With r2SCAN+rVV10, we obtain for C<sub>18</sub>H<sub>20</sub>N<sub>2</sub>NiO<sub>4</sub> (space group #2) an E(VB) − E(VB−1) of 0.34 eV.

Calculations on NaCuIn<sub>2</sub>Se<sub>4</sub> (space group #82) with r2SCAN+rVV10 yield an E(VB) − E(VB−1) of 0.03 eV.

With r2SCAN+rVV10, we obtain for C<sub>5</sub>H<sub>16</sub>NO<sub>5</sub>P (space group #2) an E(VB) − E(VB−1) of 0.01 eV.

Calculations on BaTe2 (space group Pnma) with r2SCAN+rVV10 yield an E(VB) − E(VB−1) of 0.33 eV.

With r²SCAN, we obtain for BaNb2F12 (space group P1) an E(VB) − E(VB−1) of 0.02 eV.

With r²SCAN, we obtain for Y6SeO12 (space group R-3) an E(VB) − E(VB−1) of 0.00 eV.

With r2SCAN+rVV10, we obtain for Ga<sub>2</sub>SnTe (space group #122) an E(VB) − E(VB−1) of 0.00 eV.

With r2SCAN+rVV10, we obtain for AgI4 (space group P1) an E(VB) − E(VB−1) of 0.10 eV.